Calculated properties

CSi5 in P3m1, at a pressure of 6 GPa | GFN1-xTB (tight binding) | lowest optical phonon frequency at Γ (imaginary shown as negative) 84.17 cm⁻¹